Compound, Symmetry, Functional, Result
hexagonal LaBr3, -, r2SCAN+rVV10, rms displacement along one axis at 0 K (La) 0.038 Å; rms displacement along one axis at 0 K (Br) 0.047 Å
Cu2MnGaTe4, "I-42m, #121", r2SCAN+rVV10, rms displacement along one axis at 0 K (Cu) 0.052 Å; rms displacement along one axis at 0 K (Mn) 0.051 Å; rms displacement along one axis at 0 K (Ga) 0.047 Å; rms displacement along one axis at 0 K (Te) 0.041 Å
Sr3ErRhO6, "R-3c, #167", r²SCAN, rms displacement along one axis at 0 K (Sr) 0.038 Å; rms displacement along one axis at 0 K (Er) 0.029 Å; rms displacement along one axis at 0 K (Rh) 0.029 Å; rms displacement along one axis at 0 K (O) 0.056 Å
SrSc4Si5O17, "P2_1/m, #11", r²SCAN, rms displacement along one axis at 0 K (Sr) 0.042 Å; rms displacement along one axis at 0 K (Sc) 0.040 Å; rms displacement along one axis at 0 K (Si) 0.040 Å; rms displacement along one axis at 0 K (O) 0.057 Å
Rb3PbCl5, "Pnma, #62", r2SCAN+rVV10, rms displacement along one axis at 0 K (Rb) 0.055 Å; rms displacement along one axis at 0 K (Pb) 0.041 Å; rms displacement along one axis at 0 K (Cl) 0.067 Å
Li3AuO3, "P4_2/mnm, #136", r²SCAN, rms displacement along one axis at 0 K (Li) 0.085 Å; rms displacement along one axis at 0 K (Au) 0.031 Å; rms displacement along one axis at 0 K (O) 0.056 Å
Sr3Fe2O5, "Immm, #71", r2SCAN+U, rms displacement along one axis at 0 K (Sr) 0.039 Å; rms displacement along one axis at 0 K (Fe) 0.040 Å; rms displacement along one axis at 0 K (O) 0.061 Å
Zn2AlO2N, Cmc21, r²SCAN, rms displacement along one axis at 0 K (Zn) 0.042 Å; rms displacement along one axis at 0 K (Al) 0.043 Å; rms displacement along one axis at 0 K (O) 0.052 Å; rms displacement along one axis at 0 K (N) 0.050 Å
MnFe2Sn3, "Cmmm, #65", r²SCAN, rms displacement along one axis at 0 K (Mn) 0.041 Å; rms displacement along one axis at 0 K (Fe) 0.042 Å; rms displacement along one axis at 0 K (Sn) 0.038 Å
Ba2RuH6, "Fm-3m, #225", r²SCAN, rms displacement along one axis at 0 K (Ba) 0.039 Å; rms displacement along one axis at 0 K (Ru) 0.038 Å; rms displacement along one axis at 0 K (H) 0.142 Å
Mg2SnO4, "P4_122, #91", r²SCAN, rms displacement along one axis at 0 K (Mg) 0.049 Å; rms displacement along one axis at 0 K (Sn) 0.030 Å; rms displacement along one axis at 0 K (O) 0.052 Å
SrMoSiO5, "C2/c, #15", r2SCAN+U, rms displacement along one axis at 0 K (Sr) 0.044 Å; rms displacement along one axis at 0 K (Mo) 0.031 Å; rms displacement along one axis at 0 K (Si) 0.040 Å; rms displacement along one axis at 0 K (O) 0.056 Å